Computed values

formula & space group & case & functional & remark & result \\
\hline
Zn2HfO4 & C2/m, no. 12 & (010) plane strained biaxially by +1%, remaining dimensions unchanged & PBEsol & - & computed smallest direct gap 2.681 eV \\
KNaAg2Te2 & P-3m1 & - & MACE-MPA-0 (machine-learned potential) & - & bulk modulus B0 26 GPa \\
Pt7Au & Fm-3m & - & LAK & - & computed bandgap energy 0.0 eV \\
InB4N5 & I-4m2, no. 119 & - & GFN1-xTB (tight binding) & without LO-TO splitting & highest-frequency Γ mode without LO–TO splitting 1010 cm⁻¹ \\